## Al7BN8 (Cm, no. 8), hafnium on the aluminum site (HfAl), ordered alloy, Wyckoff position 4b, coordinated by 4 N at an average distance of 1.90 Å
DD-RSH-CAM results
remark: a lower state may be missing; this method missed its lab check on levels
emission bandwidth at 300 K for hole capture by a center of charge 0: 0.74 eV

## free-standing (110)-cut membrane of rutile-structured GeO2 (P42/mnm) comprising 4 cationic layers, 2×1 periodicity, 2 × (oxygen exchanged for NH) on each of the two faces per 36 Å² cell
one-shot HSE06 on r2SCAN+rVV10 orbitals and geometries results
remark: not checked against measurements; sensitive to the arrangement of H; the k-mesh can miss a band edge
mean ionization potential (IP) of the top and bottom surfaces: 6.66 eV
mean electron affinity of the two faces: 3.33 eV
computed energy band gap (counting any surface states): 3.32 eV

## rhombohedral perovskite LAO, nitrogen on the oxygen site (NO), charge -1, atom: O with 2 Al at 1.89 to 1.92 Å and 4 La at 2.52 to 2.84 Å, 3.8 Å from the defect
r2SCAN ΔSCF results
remark: such values missed their lab check
O 1s XPS chemical shift relative to the defect-free host: -0.18 eV
initial-state O 1s binding-energy shift with respect to the pristine crystal: -0.19 eV
final-state contribution to the O 1s core-level shift relative to the perfect crystal: 0.01 eV

## a-GaZnO (Ga:Zn = 2:1), Ga atom (bonded to 5 O; to 4 O without the defect; 2.51 Å from the defect) at interstitial H (charge -1; as a hydroxyl; nearest metals Ga at 2.4 Å, Ga at 2.4 Å, Ga at 2.5 Å, Ga at 2.5 Å and Ga at 2.6 Å)
LAK on r2SCAN geometries results
remark: such values missed their lab check; a learned potential made the glass; metals trap two of the electrons, and in HSE06 such forms are almost never as stable as charge +1
⁷¹Ga quadrupolar coupling constant C_Q: 27.5 MHz

## H-covered 4H-SiC(0001) with bilayer steps, apart from the reacting sites, reaction H2(g) + Cl* → H* + HCl(g) (exchange with a surface group; the two bonds swap partners) at a surface C atom at a step's edge, neighbouring C atom carrying H, lateral cell area 2.62 nm²
HSE06-D3(BJ)//r2SCAN+rVV10 results
remark: not checked against measurements
adsorption energy before reaction, E(adsorbed) − E(separated): -0.08 eV

## rhodium metal (Fm-3m, no. 225), [111] compression with full transverse and shear relaxation
DFT-r2SCAN results
remark: run without spin, though a magnetic state lies lower at the highest stress
dilatation ΔV/V0 at an applied compressive strain of 0.8%: -0.4 %
dilatation ΔV/V0 at an applied compressive strain of 2%: -1.1 %
dilatation ΔV/V0 at an applied compressive strain of 4%: -2.1 %
dilatation ΔV/V0 at an applied compressive strain of 6%: -2.9 %
dilatation ΔV/V0 at an applied compressive strain of 8%: -3.6 %
dilatation ΔV/V0 at an applied compressive strain of 10%: -3.8 %

## reaction AlH3(N(CH3)3)* → AlH3* + N(CH3)3* on Al/Ni-terminated NiAl(110) precovered with 1.8 (Cp) per nm², 1.64 nm² surface supercell
rev-vdW-DF2 results
remark: this method missed its lab check on clean surfaces' barriers; only an estimate, as no saddle converged; the clean surface's cell may differ in width; the clean surface's value is doubtful
transition-state destabilization relative to the clean surface, both energies referenced to the gas (positive = less stable): 0.13 eV

## F2 adsorbate on a clean NiSi(010) substrate, space group Pnma (No. 62, standard setting), b shortest, coverage 0.89 per nm², reacted: split into 2 × F (on Si), 1 F-F bond opened
r2SCAN+rVV10 results
remark: the thin slab distorts; the surface is metastable, as it has a lower form
shortest F(adsorbate)-Si(surface) bond length: 1.60 Å

## the gas-phase dissociative electron attachment e⁻ + IrO2I2 → IrOI2⁻ + O
PBE0-D3(BJ)//ωB97X-D3(BJ) results
remark: not checked against measurements
thermochemical reaction threshold ΔE(0 K): 0.55 eV

## Cl atom loss from gaseous Si(CF3)Cl2 to form Si(CF3)Cl
CCSD(T)//ωB97X-D3(BJ) results
remark: not checked against measurements
bond dissociation energy at 0 K: 3.16 eV

## Ru(0001)-(2×2) with 0.25 ML of O in hcp sites, surface Ru atom (bonded to 9 Ru, and to C of the adsorbate; 1.2 Å below the adsorbate-free surface's top heavy atom) beside intact adsorbed HfCp2Me2, areal coverage of 0.99 per square nanometer
r2SCAN+rVV10 results
remark: at best metastable, as a reacted form is lower
lower end of the Ru–Ru bond-length range: 2.58 Å
maximum bond distance r_max(Ru–Ru): 2.71 Å
length of the Ru-C bond to the adsorbed species: 2.15 Å

## the reaction BHCl* → BH* + Cl* on Co(0001)
optB88-vdW//rev-vdW-DF2 results
remark: the same calculation in rev-vdW-DF2 missed its lab check
transition-state energy relative to the adsorbed reactant: 0.43 eV

## clean (100) face of TiN versus amorphous Si3N4 carrying 4.3 NH2 and 4.3 NH groups per square nanometer, initial uptake of RuO4 after the inhibitor CF3COOH (100 Pa; a full layer wherever it stays), precursor gas at 10 Pa
transition-state theory on r2SCAN+rVV10 (no better than guessing on published processes) results
remark: this method missed its lab check on sticking probabilities; first steps on ideal surfaces, not a film's selectivity; one patch of a glass that a learned potential made; the limits are for a further step that takes 1 s or no time; the slab has a lower form; this approach missed its lab check on selectivity; uptake on Si3N4 is rough; uptake on TiN(100) is rough
lower-bound log₁₀ uptake-rate ratio, TiN(100)/Si3N4, at 350 °C: 12.5
upper limit of log10 of the uptake rate on TiN(100) over that on Si3N4 at 350 °C: 14.1

## MgO (Fm-3m), B on Mg's site, neutral, 1 unpaired electron, B relaxed off the site, 1e20 defects/cm³, 300 K, relaxation-time approximation
HSE06 (partly with r2SCAN force constants) + T-matrix and Boltzmann transport results
remark: the same calculation in r2SCAN missed its lab check; leaves out scattering by the defect's spin or reorientation
phonon frequency at 50% thermal conductivity accumulation: 5.1 THz
phonon mean free path at 50% cumulative thermal conductivity: 36 nm

## pristine TiN(100), Hf atom (in C9H17HfN2; bonded to 2 N and 5 C, and to N of the surface) of the adsorbed product of the step HfCp(NMe2)3 → Hf(C5H5)(NMe2)2* + NMe2*, areal coverage of 0.86 per square nanometer
PBEsol ΔSCF on r2SCAN+rVV10 geometries results
remark: its lab check passed, but had no case like this; the program warned about the relaxation's electronic state; its calibration, in a metal, may not carry over; the product may have lower forms; less sure for a transition metal in a compound
Hf 4f7/2 XPS peak position on a Fermi-referenced binding-energy scale calibrated with one measured line: 15.37 eV

## gas-phase oxygen transfer Ru(PhEt) + N2O → RuO(PhEt) + N2, PhEt: ethylbenzene
PBE0-D3(BJ)//ωB97X-D3(BJ) (ωB97X-V for some structures) results
remark: the same calculation in ωB97M-V missed its lab check on activation energies; a lower saddle may exist
H(TS) − H(separated reactants) at 298 K for triplet step 1 of 2: -25.1 kJ/mol

## gaseous WF5(NHMe)⁻, doublet, anion of: pentafluoro(methylamido)tungsten
ωB97X-D3(BJ) results
energy of zero-point vibrations: 1.765 eV

## the sublimation Ir2(C3H3N2)2(CO)4(s) → Ir2(C3H3N2)2(CO)4(g) (C3H3N2 has SMILES c1cn[n-]c1), molecular crystal, space group Pnma, 4 formula units per primitive cell, hypothetical packing copied from the Rh analogue
rev-vdW-DF2 results
remark: this method missed its lab check on differences between like compounds; this functional's sublimation energies depend on the pseudopotentials
ΔE_sub (static, no vibrations): 111.7 kJ/mol
sublimation enthalpy at 298 K from the static energy with a −2RT correction: 106.7 kJ/mol
energy cost of breaking up the lattice into free molecules without geometry relaxation: 116.8 kJ/mol
molecular relaxation energy (gas-phase minimum minus isolated molecule at its crystal geometry): -5.1 kJ/mol

## CH3CCH adsorbed on Hf/N-terminated HfN(100)
rev-vdW-DF2 results
remark: this method missed its lab check; the program warned about an electronic state
surface binding energy of the adsorbate, Eb (negative if bound): -1.65 eV
formation energy relative to CH4(g) and H2(g): 3.18 eV

## amorphous In-Ga-Zn oxide (In:Ga:Zn = 5:1:6), O atom (bonded to 1 In, 1 Ga and 2 Zn; 3.50 Å from the defect) at an O vacancy (charge +2; the missing O was bonded to 1 In and 3 Zn; nearest metals Zn at 2.0 Å, In at 2.3 Å, Zn at 2.4 Å, Zn at 2.5 Å and In at 3.6 Å)
DFT-r2SCAN results
remark: not checked against measurements; a learned potential made the glass; without the cell's charged background, about 0.2 eV higher per unit of positive charge; with the core hole its sign may differ
initial-state O 1s core-level binding energy shift relative to the O average in the defect-free film: 0.36 eV
O 1s binding energy shift without final-state effects, relative to the same atom in the absence of the defect: 0.17 eV

## bare Ir(111), N atom (bonded to 3 C, and to Ir of the surface) of intact adsorbed NMe3, coverage 0.98 per nm²
PBEsol ΔSCF on r2SCAN+rVV10 geometries results
remark: not checked against measurements
core-level N 1s binding-energy shift (relative to N bonded to 3 C in gaseous NMe3, after adding the adsorbate-free surface's work function): 0.86 eV

## Zr3Al4C6 (R-3m, no. 166), r2SCAN-relaxed structure
r2SCAN + Boltzmann transport with a constant relaxation time results
remark: this method missed its lab check on Hall coefficients for a constant mean free path; a component's sign depends on the scattering that is assumed; may not be converged; so anisotropic that a polycrystal's value can lie far from the mean
ordinary low-field Hall coefficient RH for B ∥ a at 295 K (negative for electrons): 2.19 ×10⁻¹⁰ m³/C
RH (ordinary, B → 0, B ∥ c, T = 295 K, negative if electron-like): -2.55 ×10⁻¹⁰ m³/C
295 K ordinary Hall coeff. (low field, avg. over directions, − for electrons, + for holes): 0.612 ×10⁻¹⁰ m³/C

## anatase titanium dioxide (I41/amd, no. 141), tin on the titanium site (SnTi), charge +1, spin 1/2, about C2v symmetry, nucleus: O with 3 Ti at 1.92 to 1.99 Å, 2.71 Å from the atom with the most spin, mean of 4 alike
DFT-HSE06 results
a_iso(¹⁷O): -8.97 MHz
¹⁷O anisotropic HFCC A_aniso (A∥ = A_iso + 2A_aniso): -7.06 MHz
Voronoi spin population of the atom: 0.040 electrons
s contribution to the site's PAW-sphere spin magnetisation: 0.001 electrons
integrated p spin density inside the atomic PAW sphere: 0.036 electrons

## 3-layer stack of WSi2N4 in AbBcBbA BcCaCcB AbBcBbA stacking, stacking sequence read from the bottom up, capital letters denote anions
DFT (LDA) results
remark: not checked against measurements
energy of the valence band top measured from the vacuum level above: -5.324 eV
conduction band edge with respect to the vacuum level above the slab: -3.418 eV